DFT results

r²SCAN ΔSCF on r²SCAN+rVV10 geometries gives a C atom (in C5H7O2; bonded to H and 2 C) of reacted acetylacetone (enol) (split into C5H7O2 (on Hf) and H (on N)) on aminated monoclinic HfO2(001), with 3.8 bridging NH2 and 3.8 bridging OH per nm² (coverage 0.95 per nm²) (remark: not checked against measurements; the surface is metastable, as it has a lower form; other products may be lower) a core-level C 1s binding-energy shift (relative to C bonded to H and 2 C in gaseous Hacac) of -0.81 eV, an initial-state part of the C 1s shift (relative to C bonded to H and 2 C in gaseous Hacac) of 0.57 eV and a final-state (screening) part of the C 1s shift (relative to C bonded to H and 2 C in gaseous Hacac) of -1.38 eV.
DFT (r2SCAN) gives a Ga atom (with a share of the trapped electrons; neighbours O at 1.96, 1.96 and 1.96 Å; nearest metal In at 2.67 Å; 1.53 Å from the defect) at an O vacancy holding one H (charge -1; as H on metal; the missing O was bonded to 1 In and 2 Ga; nearest metals Ga at 1.5 Å, In at 1.6 Å, Ga at 2.3 Å, Ga at 3.3 Å and Zn at 3.6 Å) in amorphous indium gallium zinc oxide with an atomic ratio of In:Ga:Zn = 1:4:1 (remark: not checked against measurements; a learned potential made the glass; metals trap two of the electrons, and in HSE06 such forms are almost never as stable as charge +1; without the cell's charged background, about 0.2 eV higher per unit of positive charge; with the core hole its sign may differ) an initial-state Ga 1s binding-energy shift (relative to its element's mean in the defect-free film) of 0.70 eV and an initial-state Ga 1s binding-energy shift (relative to the same atom without the defect) of -0.01 eV.
LAK on r²SCAN geometries predicts that an O atom (bonded to 1 In and 3 Zn; 3.36 Å from the defect) at an O vacancy (charge +2; the missing O was bonded to 1 In, 1 Ga and 1 Zn; nearest metals Zn at 2.1 Å, Ga at 2.7 Å, In at 2.9 Å, Zn at 3.4 Å and Ga at 3.5 Å) in amorphous In-Ga-Zn oxide (In:Ga:Zn = 1:2:1) (remark: such values missed their lab check; a learned potential made the glass; includes a lasting rearrangement of the glass) has a quadrupole coupling C_Q of ¹⁷O of -1.48 MHz.
LAK + Boltzmann transport with a constant mean free path gives Nb5Te4 (space group I4/m) (relaxed using the r2SCAN functional) (remark: the same calculation in r2SCAN missed its lab check; the mean Hall coefficient's sign depends on the scattering that is assumed) an ordinary weak-field Hall coefficient at 295 K (negative if electron-like) (field along a) of 0.124 ×10⁻¹⁰ m³/C, an ordinary weak-field Hall coefficient at 295 K (negative if electron-like) (field along c) of 0.014 ×10⁻¹⁰ m³/C and an ordinary weak-field Hall coefficient at 295 K (negative if electron-like) (averaged over directions) of 0.088 ×10⁻¹⁰ m³/C.
unimolecular rate theory on ωB97M(2)//PBE0-D3(BJ) predicts that gaseous Zn(iPr-amd)(C2H5) (10 Pa in 100 Pa of N2, iPr-amd: N,N'-diisopropylacetamidinate) (remark: the same calculation in ωB97M-V missed its lab check on main-group rates; faster routes may be missing) has a log10 of the total one-step unimolecular decomposition rate in s⁻¹ (100 °C) of -14.7, a log10 of the total one-step unimolecular decomposition rate in s⁻¹ (200 °C) of -8.9, a log10 of the total one-step unimolecular decomposition rate in s⁻¹ (300 °C) of -5.1, a log10 of the total one-step unimolecular decomposition rate in s⁻¹ (400 °C) of -2.1 and a temperature at which the total one-step unimolecular decomposition rate reaches 0.01 s⁻¹ of 405 °C.
r²SCAN+rVV10 predicts that 6-atom Au nucleus on a Ta(110) substrate (lowest-energy geometry found, no chemical reaction with the support) (remark: this method missed its lab check) has a binding energy per atom against isolated adatoms (positive if bound) of -0.02 eV, an energy to detach one atom as an isolated adatom of -0.03 eV, an energy per atom relative to the bulk metal of -0.92 eV, a binding energy per atom against free atoms (positive if bound) of 4.74 eV, an energy to split into adsorbed clusters of 4 and 2 atoms of 0.03 eV and an energy to split into adsorbed clusters of 3 and 3 atoms of 0.05 eV.
ωB97X-D3(BJ) predicts that the first-order saddle point on the gas-phase ligand-exchange pathway from Ti(CH3)Cl3 + Si2H6 to TiHCl3 + CH3SiH2SiH3 (along the singlet reaction coordinate) has a Si-C distance (forming bond) of 2.25 Å and a Si-C Mayer bond order (forming bond) of 0.48.
r²SCAN with HSE06 band edges gives a Pt atom occupying a Cu lattice site (Pt(Cu)) in cuprite Cu2O (remark: not converged with the cell's size; spin-orbit coupling matters here, and is left out; less sure for a partly filled d or f shell) a transition level above valence band (+1/0) of 0.70 eV and a transition level below conduction band (+1/0) of 1.33 eV.
hybrid DFT (HSE06) gives a P atom occupying a Ga lattice site (P(Ga)) in ZB GaAs (charge +1, spin 1/2, about C3v symmetry, nucleus: As with 4 Ga at 2.45 to 2.46 Å, 3.99 Å from the atom with the most spin, mean of 6 alike) a quadrupole coupling eQVzz/h of ⁷⁵As of 9.59 MHz, a field-gradient asymmetry η of 0.79, a net spin on the atom (in its Voronoi cell) of 0.012 electrons, a net s spin on the atom (in its PAW sphere) of 0.002 electrons and a net p spin on the atom (in its PAW sphere) of 0.004 electrons.
PBE0-D3(BJ)/SMD//B3LYP-D4 gives the aqueous cleavage of the Si-As bond of Si(OH)3-AsH2 (a cluster model of arsenic-doped silicon) by HF (with 3 extra explicit water molecules and 1 M etchant, via an associative route) (remark: this method missed its lab check) a Gibbs energy of the reactant complex relative to the separated reactants (25 °C) of 16.1 kJ/mol, a Gibbs energy of the first transition state relative to the separated reactants (Si-F forms, 25 °C) of 58.6 kJ/mol, a Gibbs energy of the first intermediate relative to the separated reactants (adduct, 25 °C) of 39.0 kJ/mol, a Gibbs energy of the second transition state relative to the separated reactants (Si-As breaks, 25 °C) of 54.7 kJ/mol, a Gibbs energy of the second intermediate relative to the separated reactants (with the bond broken and a new group on the center, 25 °C) of 33.3 kJ/mol and a Gibbs energy of the product complex relative to the separated reactants (25 °C) of -76.8 kJ/mol.
DFT (r2SCAN) gives a Sb interstitial (Sb(i)) in C (space group Fd-3m) (at the lowest point of the migration energy curve) (remark: a rival form or path lies close; this method missed its lab check) a relaxation volume (charge 0) of 28.8 Å³.
optB86b-vdW on r²SCAN geometries predicts that interstitial Mn diffusion in WN (space group Pm-3m) (remark: not checked against measurements; a lower path may be missing) has a migration barrier (in all three dimensions) of 5.45 eV and a solution energy at the highest saddle (against bulk Mn) of 5.38 eV.